Task: estimate the HSE06 with spin–orbit coupling result for holes in the valence band of BiCuSnS4 (#74).
Answer: Seebeck coefficient at 600 K and a carrier concentration of 1e+18 cm⁻³ -108 uV/K, Seebeck coefficient at 600 K and a carrier concentration of 1e+19 cm⁻³ 257 uV/K, Seebeck coefficient at 600 K and a carrier concentration of 1e+20 cm⁻³ 302 uV/K and Seebeck coefficient at 600 K and a carrier concentration of 1e+21 cm⁻³ 118 uV/K

Q: What does HSE06 with spin–orbit coupling give for conduction-band electrons in SrTeO3·H2O (#14)?
A: The Seebeck coefficient at 600 K and a carrier concentration of 1e+18 cm⁻³ is -683 uV/K, the Seebeck coefficient at 600 K and a carrier concentration of 1e+19 cm⁻³ is -485 uV/K, the Seebeck coefficient at 600 K and a carrier concentration of 1e+20 cm⁻³ is -290 uV/K and the Seebeck coefficient at 600 K and a carrier concentration of 1e+21 cm⁻³ is -116 uV/K.

Q: What does HSE06 with spin–orbit coupling give for holes in MgZnSeS (P3m1)?
A: The Seebeck coefficient at 600 K and a carrier concentration of 1e+18 cm⁻³ is 582 uV/K, the Seebeck coefficient at 600 K and a carrier concentration of 1e+19 cm⁻³ is 386 uV/K, the Seebeck coefficient at 600 K and a carrier concentration of 1e+20 cm⁻³ is 204 uV/K and the Seebeck coefficient at 600 K and a carrier concentration of 1e+21 cm⁻³ is 85 uV/K.

Q: What does HSE06 with spin–orbit coupling give for holes in the valence band of AsTeSe3 (#11)?
A: The Seebeck coefficient at 600 K and a carrier concentration of 1e+18 cm⁻³ is 4 uV/K, the Seebeck coefficient at 600 K and a carrier concentration of 1e+19 cm⁻³ is 4 uV/K, the Seebeck coefficient at 600 K and a carrier concentration of 1e+20 cm⁻³ is 3 uV/K and the Seebeck coefficient at 600 K and a carrier concentration of 1e+21 cm⁻³ is -2 uV/K.

Q: What does r²SCAN with spin–orbit coupling give for conduction-band electrons in aluminium orthovanadate (#2) (remark: The electrons are so heavy that they may hop rather than move in bands, which the calculation assumes)?
A: The Seebeck coefficient at 600 K and a carrier concentration of 1e+18 cm⁻³ is -860 uV/K, the Seebeck coefficient at 600 K and a carrier concentration of 1e+19 cm⁻³ is -661 uV/K, the Seebeck coefficient at 600 K and a carrier concentration of 1e+20 cm⁻³ is -463 uV/K and the Seebeck coefficient at 600 K and a carrier concentration of 1e+21 cm⁻³ is -264 uV/K.

Task: estimate the r²SCAN with spin–orbit coupling result for holes in the valence band of RuAsP (#31) (remark: The undoped crystal's own electrons and holes change the coefficient by 10 μV/K or more up to 10¹⁸ per cm³ at 600 K and up to 10¹⁹ at 900 K, and the second set's often at heavier doping and lower temperature too. Those values hang on the gap, and on giving electrons and holes the same relaxation time. r2SCAN usually makes a gap too narrow. HSE06 gives these bands a gap of 0.98 eV).
Answer: Seebeck coefficient at 600 K and a carrier concentration of 1e+18 cm⁻³ 546 uV/K, Seebeck coefficient at 600 K and a carrier concentration of 1e+19 cm⁻³ 478 uV/K, Seebeck coefficient at 600 K and a carrier concentration of 1e+20 cm⁻³ 296 uV/K and Seebeck coefficient at 600 K and a carrier concentration of 1e+21 cm⁻³ 156 uV/K

Task: estimate the HSE06 with spin–orbit coupling result for holes in the valence band of Sn3TeS8 (#166).
Answer: Seebeck coefficient at 600 K and a carrier concentration of 1e+18 cm⁻³ 697 uV/K, Seebeck coefficient at 600 K and a carrier concentration of 1e+19 cm⁻³ 499 uV/K, Seebeck coefficient at 600 K and a carrier concentration of 1e+20 cm⁻³ 301 uV/K and Seebeck coefficient at 600 K and a carrier concentration of 1e+21 cm⁻³ 106 uV/K

Task: estimate the r²SCAN with spin–orbit coupling result for conduction-band electrons in CsTmS2 (#166).
Answer: Seebeck coefficient at 600 K and a carrier concentration of 1e+18 cm⁻³ -599 uV/K, Seebeck coefficient at 600 K and a carrier concentration of 1e+19 cm⁻³ -402 uV/K, Seebeck coefficient at 600 K and a carrier concentration of 1e+20 cm⁻³ -211 uV/K and Seebeck coefficient at 600 K and a carrier concentration of 1e+21 cm⁻³ -69 uV/K

Q: What does r²SCAN with spin–orbit coupling give for holes in the valence band of Rb2Se3 (#36) (remark: The undoped crystal's own electrons and holes change the coefficient by 10 μV/K or more up to 10¹⁹ per cm³ at 900 K, and the second set's often at heavier doping and lower temperature too. Those values, of which some even have their sign reversed, hang on the gap, and on giving electrons and holes the same relaxation time. r2SCAN usually makes a gap too narrow. HSE06 gives these bands a gap of 1.55 eV)?
A: The Seebeck coefficient at 600 K and a carrier concentration of 1e+18 cm⁻³ is 720 uV/K, the Seebeck coefficient at 600 K and a carrier concentration of 1e+19 cm⁻³ is 526 uV/K, the Seebeck coefficient at 600 K and a carrier concentration of 1e+20 cm⁻³ is 329 uV/K and the Seebeck coefficient at 600 K and a carrier concentration of 1e+21 cm⁻³ is 137 uV/K.

Q: What does r²SCAN with spin–orbit coupling give for electrons in Sn2P2Se6 (P21/c)?
A: The Seebeck coefficient at 600 K and a carrier concentration of 1e+18 cm⁻³ is -591 uV/K, the Seebeck coefficient at 600 K and a carrier concentration of 1e+19 cm⁻³ is -393 uV/K, the Seebeck coefficient at 600 K and a carrier concentration of 1e+20 cm⁻³ is -196 uV/K and the Seebeck coefficient at 600 K and a carrier concentration of 1e+21 cm⁻³ is -48 uV/K.

Q: What does HSE06 with spin–orbit coupling give for holes in the valence band of TiGe2O6 (#15)?
A: The Seebeck coefficient at 600 K and a carrier concentration of 1e+18 cm⁻³ is 783 uV/K, the Seebeck coefficient at 600 K and a carrier concentration of 1e+19 cm⁻³ is 585 uV/K, the Seebeck coefficient at 600 K and a carrier concentration of 1e+20 cm⁻³ is 387 uV/K and the Seebeck coefficient at 600 K and a carrier concentration of 1e+21 cm⁻³ is 192 uV/K.

Task: estimate the r²SCAN with spin–orbit coupling result for conduction-band electrons in Sr2TaN3 (#36).
Answer: Seebeck coefficient at 600 K and a carrier concentration of 1e+18 cm⁻³ -513 uV/K, Seebeck coefficient at 600 K and a carrier concentration of 1e+19 cm⁻³ -318 uV/K, Seebeck coefficient at 600 K and a carrier concentration of 1e+20 cm⁻³ -148 uV/K and Seebeck coefficient at 600 K and a carrier concentration of 1e+21 cm⁻³ -89 uV/K

Task: estimate the r²SCAN with spin–orbit coupling result for conduction-band electrons in SrP2 (#14) (remark: The undoped crystal's own electrons and holes change the coefficient by 10 μV/K or more up to 10¹⁸ per cm³ at 900 K, and the second set's often at heavier doping and lower temperature too. Those values hang on the gap, and on giving electrons and holes the same relaxation time. r2SCAN usually makes a gap too narrow. HSE06 gives these bands a gap of 1.44 eV).
Answer: Seebeck coefficient at 600 K and a carrier concentration of 1e+18 cm⁻³ -550 uV/K, Seebeck coefficient at 600 K and a carrier concentration of 1e+19 cm⁻³ -354 uV/K, Seebeck coefficient at 600 K and a carrier concentration of 1e+20 cm⁻³ -183 uV/K and Seebeck coefficient at 600 K and a carrier concentration of 1e+21 cm⁻³ -90 uV/K

Task: estimate the HSE06 with spin–orbit coupling result for conduction-band electrons in CaAgBiF6 (#102) (remark: The electrons are so heavy that they may hop rather than move in bands, which the calculation assumes).
Answer: Seebeck coefficient at 600 K and a carrier concentration of 1e+18 cm⁻³ -797 uV/K, Seebeck coefficient at 600 K and a carrier concentration of 1e+19 cm⁻³ -599 uV/K, Seebeck coefficient at 600 K and a carrier concentration of 1e+20 cm⁻³ -400 uV/K and Seebeck coefficient at 600 K and a carrier concentration of 1e+21 cm⁻³ -199 uV/K

Task: estimate the HSE06 with spin–orbit coupling result for conduction-band electrons in scheelite-type silver(I) periodate.
Answer: Seebeck coefficient at 600 K and a carrier concentration of 1e+18 cm⁻³ -462 uV/K, Seebeck coefficient at 600 K and a carrier concentration of 1e+19 cm⁻³ -267 uV/K and Seebeck coefficient at 600 K and a carrier concentration of 1e+20 cm⁻³ -103 uV/K

Q: What does HSE06 with spin–orbit coupling give for holes in the valence band of YAgSn2Se4 (#10)?
A: The Seebeck coefficient at 600 K and a carrier concentration of 1e+18 cm⁻³ is 627 uV/K, the Seebeck coefficient at 600 K and a carrier concentration of 1e+19 cm⁻³ is 429 uV/K, the Seebeck coefficient at 600 K and a carrier concentration of 1e+20 cm⁻³ is 238 uV/K and the Seebeck coefficient at 600 K and a carrier concentration of 1e+21 cm⁻³ is 78 uV/K.